formula  case  theory  remark  result
two-atom system of uncharged B and F in free space  collision treated classically, repulsive wall only, lowest state found, as a function of relative translational energy  scalar-relativistic MP2  not checked against measurements  transport cross section at 100 eV 1.14 Å²; transport cross section at 300 eV 0.619 Å²; transport cross section at 1000 eV 0.218 Å²; transport cross section at 3000 eV 0.0709 Å²
two-atom system of uncharged S and Ni in free space  collision treated classically, repulsive wall only, lowest state found, as a function of relative translational energy  scalar-relativistic MP2  not checked against measurements; less sure, as one determinant describes the pair poorly  transport cross section at 300 eV 1.75 Å²; transport cross section at 1000 eV 0.922 Å²; transport cross section at 3000 eV 0.434 Å²